compound, symmetry, case, theory, remark, result
Ni12P5, P-1, "neutral Ni-on-P antisite (10-fold site), 34-atom cell", HSE06 hybrid DFT, -, average DOS within approximately ±0.4 eV of the Fermi level 0.351 states/eV per atom
ScPt₂Ge, "Cmcm, No. 63", -, r2SCAN meta-GGA, -, average DOS within approximately ±0.4 eV of the Fermi level 0.283 states/eV per atom; Hill-averaged shear modulus GH 61.62 GPa; E_Hill 165.0 GPa; Poisson's ratio (Voigt–Reuss–Hill average) 0.339; aggregate compressional wave velocity VP 4.467 km s⁻¹; aggregate shear-wave velocity VS 2.205 km s⁻¹
LaLuRh₅B₄, "Fmm2, No. 42", -, DFT-LDA, -, average DOS within approximately ±0.4 eV of the Fermi level 0.346 states/eV per atom
Sn₃Ge₆Si, "Cm, No. 8", "Pb_Sn (site 1 of 3), substituted fraction x = 1/9", rSCAN, -, average DOS within approximately ±0.4 eV of the Fermi level 0.038 states/eV per atom
InCoTiSe3, P21/m, "neutral In interstitial, 36-atom cell", DFT (PBEsol), -, average DOS within approximately ±0.4 eV of the Fermi level 0.514 states/eV per atom; spin polarization near EF -25.75 %; total spin moment ms of the cell 6.494 μ_B; largest single-site spin moment (m_max) 1.137 μ_B
W2As3, C2/m, "Zn substituting for W (8-fold site), 1 in 12", DFT (PBEsol), -, average DOS within approximately ±0.4 eV of the Fermi level 0.421 states/eV per atom
Sc₄FeRh₃, "I4/mmm, No. 139", -, optB86b-vdW, -, average DOS within approximately ±0.4 eV of the Fermi level 0.523 states/eV per atom
MgRh₂Zn, "P4/mmm, No. 123", -, DFT (PBEsol), -, average DOS within approximately ±0.4 eV of the Fermi level 0.864 states/eV per atom
TaSn3S4Se4, P2/m, -, r²SCAN+D3(BJ), -, average DOS within approximately ±0.4 eV of the Fermi level 0.162 states/eV per atom
Ti₁₃Si₃, "Pmm2, No. 25", -, HSE06 hybrid DFT, -, average DOS within approximately ±0.4 eV of the Fermi level 0.638 states/eV per atom
MgPd2Ga, P4/mmm, "neutral Mg-on-Pd antisite, 32-atom cell", r2SCAN meta-GGA, -, average DOS within approximately ±0.4 eV of the Fermi level 0.360 states/eV per atom
Mo₅Ag₂, "I4/mmm, No. 139", "Zn_Ag, with 10% zinc", DFT (PBEsol), "doubtful: the cells may differ in a second way, such as a distortion that only some of them made, so their differences needn't come from the stated change", average DOS within approximately ±0.4 eV of the Fermi level 0.773 states/eV per atom
La₂Ni₃RhGe₄, "C222, No. 21", "Bi_Ge (site 1 of 3), substituted fraction x = 1/12", HSEsol, -, average DOS within approximately ±0.4 eV of the Fermi level 0.482 states/eV per atom
YCu4Ga6, P-6m2, "Ge substituting for Ga (12-fold site), 1 in 18", r2SCAN meta-GGA, -, average DOS within approximately ±0.4 eV of the Fermi level 0.301 states/eV per atom
MnFe₂Al, "F4̄3m, No. 216", "V_Al⁰, simulation box of 32 atoms", r2SCAN meta-GGA, -, average DOS within approximately ±0.4 eV of the Fermi level 0.899 states/eV per atom; spin polarization near EF -0.27 %
IrPdCuGa, "F4̄3m, No. 216", -, DFT (PBEsol), -, average DOS within approximately ±0.4 eV of the Fermi level 0.432 states/eV per atom